| Crystal | Symmetry | Method | Volume per atom [Å³ per atom] |
|---|---|---|---|
| monoclinic Cu2HgGeSe2S2 | C2 | r2SCAN+rVV10 | 21 |